Relaxed structures from a DFT study of RhCl(CO)2 adsorbed on Rh(211) precovered with 7.5 CO per nm²

They can include metastable forms and reference structures, such as a clean host or a free molecule. Learned potentials proposed many of the starting structures, and made any amorphous part.

A slab (C10ClO10Rh73), relaxed in rev-vdW-DF2 with the first 36 atoms held:
94
Lattice="10.4379 0 0 -2.0876 10.227 0 0 0 25" pbc="T T F"
Rh 9.394 0.852 6
Rh 7.307 2.557 6
Rh 5.219 4.261 6
Rh 3.131 5.966 6
Rh 1.044 7.67 6
Rh -1.044 9.375 6
Rh 3.479 0 6.778
Rh 1.392 1.704 6.778
Rh -0.696 3.409 6.778
Rh 7.654 5.114 6.778
Rh 5.567 6.818 6.778
Rh 3.479 8.523 6.778
Rh 5.915 0.852 7.556
Rh 3.827 2.557 7.556
Rh 1.74 4.261 7.556
Rh -0.348 5.966 7.556
Rh 8.002 7.67 7.556
Rh 5.915 9.375 7.556
Rh 0 0 8.334
Rh 8.35 1.704 8.334
Rh 6.263 3.409 8.334
Rh 4.175 5.114 8.334
Rh 2.088 6.818 8.334
Rh 0 8.523 8.334
Rh 2.436 0.852 9.112
Rh 0.348 2.557 9.112
Rh 8.698 4.261 9.112
Rh 6.611 5.966 9.112
Rh 4.523 7.67 9.112
Rh 2.436 9.375 9.112
Rh 6.959 0 9.89
Rh 4.871 1.704 9.89
Rh 2.783 3.409 9.89
Rh 0.696 5.114 9.89
Rh -1.392 6.818 9.89
Rh 6.959 8.523 9.89
Rh 9.39 0.851 10.643
Rh 7.303 2.556 10.648
Rh 5.223 4.247 10.622
Rh 3.124 5.956 10.641
Rh 1.031 7.667 10.647
Rh -1.052 9.369 10.648
Rh 1.372 1.688 11.428
Rh 9.73 3.403 11.426
Rh 7.64 5.109 11.442
Rh 5.557 6.798 11.414
Rh 3.468 8.516 11.398
Rh 1.379 10.219 11.423
Rh 5.92 0.874 12.199
Rh 3.813 2.549 12.198
Rh 1.723 4.247 12.207
Rh -0.324 5.969 12.212
Rh 7.998 7.664 12.204
Rh 5.914 9.382 12.196
Rh 6.235 3.425 12.971
Rh 4.16 5.119 12.985
Rh 2.103 6.821 12.99
Rh 8.319 10.2 12.959
Rh 8.319 1.693 13.081
Rh -0.016 8.493 13.074
Rh 4.493 7.676 13.679
Rh 2.435 9.354 13.745
Rh 8.686 4.268 13.755
Rh 6.564 5.931 13.777
Rh 2.385 0.834 13.851
Rh 0.324 2.514 13.871
Rh 4.899 1.737 14.544
Rh 8.996 6.806 14.547
Rh 2.847 3.445 14.6
Rh 0.742 5.16 14.623
Rh 6.982 8.557 14.574
Rh 4.853 10.164 14.556
C 8.909 2.545 14.886
C 0.704 9.284 14.872
C 1.131 1.381 15.347
Rh 3.275 6.034 15.321
Cl 5.608 5.756 15.936
C 5.638 0.521 15.99
O 8.597 2.38 16.018
C 4.204 2.833 16.049
C -0.696 5.595 15.99
C 8.277 7.975 16.04
O 0.623 8.968 16.012
C 6.053 9.563 16.077
C 1.824 4.381 16.158
O 0.919 1.12 16.466
C 2.839 7.087 16.814
O 5.377 0.25 17.094
O -0.994 5.282 17.074
O 4.38 3.046 17.18
O 8.486 8.16 17.169
O 6.124 9.7 17.23
O 1.684 4.134 17.296
O 2.621 7.648 17.788

A slab (C10ClO10Rh73), relaxed in rev-vdW-DF2 with the first 36 atoms held:
94
Lattice="10.4379 0 0 -2.0876 10.227 0 0 0 25" pbc="T T F"
Rh 9.394 0.852 6
Rh 7.307 2.557 6
Rh 5.219 4.261 6
Rh 3.131 5.966 6
Rh 1.044 7.67 6
Rh -1.044 9.375 6
Rh 3.479 0 6.778
Rh 1.392 1.704 6.778
Rh -0.696 3.409 6.778
Rh 7.654 5.114 6.778
Rh 5.567 6.818 6.778
Rh 3.479 8.523 6.778
Rh 5.915 0.852 7.556
Rh 3.827 2.557 7.556
Rh 1.74 4.261 7.556
Rh -0.348 5.966 7.556
Rh 8.002 7.67 7.556
Rh 5.915 9.375 7.556
Rh 0 0 8.334
Rh 8.35 1.704 8.334
Rh 6.263 3.409 8.334
Rh 4.175 5.114 8.334
Rh 2.088 6.818 8.334
Rh 0 8.523 8.334
Rh 2.436 0.852 9.112
Rh 0.348 2.557 9.112
Rh 8.698 4.261 9.112
Rh 6.611 5.966 9.112
Rh 4.523 7.67 9.112
Rh 2.436 9.375 9.112
Rh 6.959 0 9.89
Rh 4.871 1.704 9.89
Rh 2.783 3.409 9.89
Rh 0.696 5.114 9.89
Rh -1.392 6.818 9.89
Rh 6.959 8.523 9.89
Rh 9.39 0.851 10.643
Rh 7.303 2.556 10.648
Rh 5.224 4.248 10.622
Rh 3.124 5.957 10.641
Rh 1.032 7.668 10.647
Rh -1.052 9.369 10.648
Rh 1.373 1.689 11.428
Rh 9.731 3.404 11.425
Rh 7.64 5.11 11.441
Rh 5.558 6.798 11.413
Rh 3.469 8.516 11.398
Rh 1.379 10.219 11.423
Rh 5.92 0.875 12.2
Rh 3.814 2.549 12.199
Rh 1.723 4.247 12.207
Rh -0.323 5.971 12.211
Rh 7.999 7.665 12.204
Rh 5.915 9.383 12.196
Rh 6.236 3.426 12.971
Rh 4.161 5.12 12.985
Rh 2.104 6.822 12.99
Rh 8.32 10.2 12.959
Rh 8.32 1.695 13.082
Rh -0.014 8.495 13.074
Rh 4.494 7.677 13.678
Rh 2.436 9.354 13.745
Rh 8.687 4.271 13.754
Rh 6.565 5.932 13.776
Rh 2.386 0.835 13.852
Rh 0.325 2.515 13.871
Rh 4.9 1.738 14.546
Rh 8.998 6.807 14.547
Rh 2.848 3.446 14.601
Rh 0.743 5.162 14.622
Rh 6.984 8.56 14.575
Rh 4.855 10.165 14.555
C 8.911 2.552 14.887
C 0.706 9.285 14.873
C 1.133 1.384 15.348
Rh 3.278 6.034 15.322
Cl 5.61 5.756 15.935
C 5.647 0.527 15.992
O 8.598 2.395 16.019
C -0.694 5.598 15.99
C 8.276 7.973 16.041
O 0.626 8.968 16.013
C 4.206 2.833 16.05
C 6.079 9.598 16.07
C 1.831 4.39 16.16
O 0.92 1.122 16.467
C 2.852 7.092 16.814
O 5.394 0.259 17.1
O -0.99 5.284 17.075
O 4.381 3.048 17.181
O 8.483 8.155 17.171
O 6.17 9.767 17.218
O 1.69 4.144 17.298
O 2.645 7.66 17.788

A slab (C10ClO10Rh73), relaxed in rev-vdW-DF2 with the first 36 atoms held:
94
Lattice="10.4379 0 0 -2.0876 10.227 0 0 0 25" pbc="T T F"
Rh 9.394 0.852 6
Rh 7.307 2.557 6
Rh 5.219 4.261 6
Rh 3.131 5.966 6
Rh 1.044 7.67 6
Rh -1.044 9.375 6
Rh 3.479 0 6.778
Rh 1.392 1.704 6.778
Rh -0.696 3.409 6.778
Rh 7.654 5.114 6.778
Rh 5.567 6.818 6.778
Rh 3.479 8.523 6.778
Rh 5.915 0.852 7.556
Rh 3.827 2.557 7.556
Rh 1.74 4.261 7.556
Rh -0.348 5.966 7.556
Rh 8.002 7.67 7.556
Rh 5.915 9.375 7.556
Rh 0 0 8.334
Rh 8.35 1.704 8.334
Rh 6.263 3.409 8.334
Rh 4.175 5.114 8.334
Rh 2.088 6.818 8.334
Rh 0 8.523 8.334
Rh 2.436 0.852 9.112
Rh 0.348 2.557 9.112
Rh 8.698 4.261 9.112
Rh 6.611 5.966 9.112
Rh 4.523 7.67 9.112
Rh 2.436 9.375 9.112
Rh 6.959 0 9.89
Rh 4.871 1.704 9.89
Rh 2.783 3.409 9.89
Rh 0.696 5.114 9.89
Rh -1.392 6.818 9.89
Rh 6.959 8.523 9.89
Rh 9.388 0.85 10.642
Rh 5.212 4.243 10.632
Rh 3.126 5.958 10.636
Rh 1.031 7.673 10.638
Rh -1.053 9.368 10.647
Rh 7.294 2.551 10.656
Rh 1.375 1.687 11.413
Rh 9.723 3.402 11.412
Rh 5.56 6.806 11.403
Rh 3.483 8.503 11.433
Rh 1.383 10.213 11.421
Rh 7.617 5.096 11.452
Rh 5.928 0.862 12.204
Rh 3.824 2.562 12.187
Rh 1.73 4.266 12.173
Rh -0.336 5.974 12.208
Rh 8.008 7.676 12.201
Rh 5.92 9.384 12.2
Rh 4.152 5.124 12.995
Rh 2.078 6.814 12.961
Rh 8.314 10.205 12.958
Rh 8.349 1.698 13.083
Rh 6.237 3.44 13.131
Rh -0.025 8.51 13.069
Rh 6.602 5.971 13.726
Rh 4.483 7.655 13.722
Rh 2.391 0.841 13.811
Rh 0.35 2.543 13.804
Rh 8.695 4.274 13.754
Rh 2.423 9.322 13.771
Rh 4.863 1.671 14.517
Rh 2.756 3.372 14.542
Rh 0.708 5.172 14.504
Rh 9.015 6.817 14.582
Rh 7.038 8.613 14.597
Rh 4.873 10.169 14.563
C 9.053 2.543 14.891
C 0.662 9.327 14.872
C 5.95 3.217 15.135
Rh 3.092 5.941 15.372
C 1.591 1.822 15.454
Cl 5.435 6.551 15.81
C 5.606 0.393 15.95
O 8.807 2.387 16.038
C -0.556 5.66 15.99
O 0.551 9.029 16.014
C 8.31 7.979 16.073
C 6.157 9.752 16.059
O 6.276 3.678 16.16
C 3.127 4.152 16.349
O 1.302 1.542 16.557
C 2.383 6.83 16.871
O 5.263 0.202 17.051
O -0.674 5.336 17.108
O 8.471 8.136 17.215
O 6.278 9.959 17.198
O 3.307 3.797 17.446
O 2.008 7.296 17.848

A slab (C10ClO10Rh73), relaxed in rev-vdW-DF2 with the first 36 atoms held:
94
Lattice="10.4379 0 0 -2.0876 10.227 0 0 0 25" pbc="T T F"
Rh 9.394 0.852 6
Rh 7.307 2.557 6
Rh 5.219 4.261 6
Rh 3.131 5.966 6
Rh 1.044 7.67 6
Rh -1.044 9.375 6
Rh 3.479 0 6.778
Rh 1.392 1.704 6.778
Rh -0.696 3.409 6.778
Rh 7.654 5.114 6.778
Rh 5.567 6.818 6.778
Rh 3.479 8.523 6.778
Rh 5.915 0.852 7.556
Rh 3.827 2.557 7.556
Rh 1.74 4.261 7.556
Rh -0.348 5.966 7.556
Rh 8.002 7.67 7.556
Rh 5.915 9.375 7.556
Rh 0 0 8.334
Rh 8.35 1.704 8.334
Rh 6.263 3.409 8.334
Rh 4.175 5.114 8.334
Rh 2.088 6.818 8.334
Rh 0 8.523 8.334
Rh 2.436 0.852 9.112
Rh 0.348 2.557 9.112
Rh 8.698 4.261 9.112
Rh 6.611 5.966 9.112
Rh 4.523 7.67 9.112
Rh 2.436 9.375 9.112
Rh 6.959 0 9.89
Rh 4.871 1.704 9.89
Rh 2.783 3.409 9.89
Rh 0.696 5.114 9.89
Rh -1.392 6.818 9.89
Rh 6.959 8.523 9.89
Rh 9.39 0.851 10.643
Rh 7.303 2.556 10.648
Rh 5.223 4.247 10.622
Rh 3.124 5.956 10.641
Rh 1.031 7.667 10.647
Rh -1.052 9.369 10.648
Rh 1.372 1.688 11.428
Rh 9.73 3.403 11.426
Rh 7.64 5.109 11.442
Rh 5.557 6.798 11.413
Rh 3.468 8.515 11.398
Rh 1.379 10.218 11.423
Rh 5.92 0.874 12.199
Rh 3.813 2.549 12.198
Rh 1.723 4.247 12.207
Rh -0.324 5.97 12.212
Rh 7.998 7.664 12.204
Rh 5.915 9.382 12.196
Rh 6.236 3.425 12.971
Rh 4.16 5.119 12.985
Rh 2.103 6.821 12.99
Rh 8.319 10.2 12.959
Rh 8.319 1.694 13.082
Rh -0.015 8.493 13.073
Rh 4.493 7.676 13.679
Rh 2.435 9.354 13.745
Rh 8.686 4.269 13.755
Rh 6.564 5.931 13.777
Rh 2.385 0.834 13.851
Rh 0.324 2.513 13.871
Rh 4.899 1.737 14.545
Rh 8.997 6.806 14.548
Rh 2.848 3.445 14.599
Rh 0.742 5.16 14.623
Rh 6.982 8.558 14.574
Rh 4.854 10.164 14.555
C 8.91 2.548 14.887
C 0.705 9.283 14.872
C 1.129 1.378 15.346
Rh 3.275 6.032 15.321
Cl 5.607 5.759 15.935
C 5.639 0.521 15.99
O 8.599 2.387 16.019
C 4.206 2.833 16.049
C -0.692 5.601 15.992
C 8.276 7.975 16.041
O 0.623 8.967 16.012
C 6.062 9.577 16.074
C 1.822 4.375 16.157
O 0.915 1.115 16.464
C 2.835 7.082 16.815
O 5.38 0.248 17.095
O -0.987 5.29 17.078
O 4.382 3.048 17.18
O 8.484 8.16 17.169
O 6.141 9.727 17.225
O 1.682 4.127 17.295
O 2.616 7.641 17.791

A slab (C10ClO10Rh73), relaxed in rev-vdW-DF2 with the first 36 atoms held:
94
Lattice="10.4379 0 0 -2.0876 10.227 0 0 0 25" pbc="T T F"
Rh 9.394 0.852 6
Rh 7.307 2.557 6
Rh 5.219 4.261 6
Rh 3.131 5.966 6
Rh 1.044 7.67 6
Rh -1.044 9.375 6
Rh 3.479 0 6.778
Rh 1.392 1.704 6.778
Rh -0.696 3.409 6.778
Rh 7.654 5.114 6.778
Rh 5.567 6.818 6.778
Rh 3.479 8.523 6.778
Rh 5.915 0.852 7.556
Rh 3.827 2.557 7.556
Rh 1.74 4.261 7.556
Rh -0.348 5.966 7.556
Rh 8.002 7.67 7.556
Rh 5.915 9.375 7.556
Rh 0 0 8.334
Rh 8.35 1.704 8.334
Rh 6.263 3.409 8.334
Rh 4.175 5.114 8.334
Rh 2.088 6.818 8.334
Rh 0 8.523 8.334
Rh 2.436 0.852 9.112
Rh 0.348 2.557 9.112
Rh 8.698 4.261 9.112
Rh 6.611 5.966 9.112
Rh 4.523 7.67 9.112
Rh 2.436 9.375 9.112
Rh 6.959 0 9.89
Rh 4.871 1.704 9.89
Rh 2.783 3.409 9.89
Rh 0.696 5.114 9.89
Rh -1.392 6.818 9.89
Rh 6.959 8.523 9.89
Rh 9.388 0.85 10.642
Rh 5.213 4.243 10.631
Rh 3.126 5.958 10.636
Rh 1.031 7.673 10.638
Rh -1.053 9.368 10.647
Rh 7.295 2.55 10.656
Rh 1.375 1.687 11.413
Rh 9.723 3.402 11.413
Rh 5.56 6.805 11.404
Rh 3.483 8.503 11.432
Rh 1.383 10.213 11.421
Rh 7.617 5.096 11.453
Rh 5.928 0.862 12.203
Rh 3.825 2.562 12.186
Rh 1.73 4.265 12.173
Rh -0.336 5.974 12.208
Rh 8.008 7.675 12.2
Rh 5.92 9.384 12.2
Rh 4.153 5.123 12.995
Rh 2.078 6.813 12.96
Rh 8.314 10.206 12.957
Rh 8.349 1.698 13.085
Rh 6.239 3.44 13.132
Rh -0.025 8.509 13.068
Rh 6.602 5.971 13.729
Rh 4.483 7.655 13.721
Rh 2.392 0.84 13.811
Rh 0.351 2.542 13.807
Rh 8.695 4.272 13.754
Rh 2.423 9.322 13.77
Rh 4.863 1.669 14.515
Rh 2.758 3.372 14.54
Rh 0.708 5.171 14.503
Rh 9.015 6.816 14.582
Rh 7.039 8.613 14.597
Rh 4.872 10.169 14.563
C 9.056 2.544 14.895
C 0.662 9.324 14.871
C 5.952 3.215 15.135
Rh 3.094 5.942 15.371
C 1.585 1.812 15.451
Cl 5.437 6.542 15.808
C 5.604 0.392 15.95
O 8.808 2.386 16.042
C -0.552 5.663 15.991
O 0.55 9.025 16.013
C 8.31 7.98 16.073
C 6.152 9.747 16.061
O 6.276 3.672 16.163
C 3.119 4.153 16.349
O 1.303 1.534 16.557
C 2.389 6.835 16.87
O 5.261 0.201 17.05
O -0.668 5.341 17.11
O 8.471 8.138 17.214
O 6.27 9.95 17.2
O 3.292 3.797 17.447
O 2.018 7.303 17.847
